We ran PBEsol on the (110) boundary between ferroelectric domains with polarizations 180° apart in tetragonal PbTiO3 (remark: the same calculation in r2SCAN+rVV10 missed its lab check) and found that its wall width 2ξ of a tanh profile is 2.5 Å.
We ran PBEsol on LiNbO3 (space group R3c), 180° domain boundary on (10-10) (X-wall, +1% biaxial strain in the basal plane) and found that its wall width 2ξ of a tanh profile is 2.2 Å.
When the 180° domain wall on (11-20) in R3c LiTaO3 (the Y wall, at -3% biaxial strain across the polar axis) is calculated with PBEsol, the wall width 2ξ of a tanh profile is 2.7 Å.
We ran r2SCAN+rVV10 on the (100) boundary between ferroelectric domains with polarizations 180° apart in tetragonal KNbO3 (both lattice directions normal to the polar axis strained by -1%) (remark: this method missed its lab check) and found that its wall width 2ξ of a tanh profile is 2.0 Å.
We ran PBEsol on the 180° domain wall on (110) in tetragonal BaTiO3 (at -0.5% biaxial strain across the polar axis) (remark: the same calculation in r2SCAN+rVV10 missed its lab check) and found that its wall width 2ξ of a tanh profile is 3.2 Å.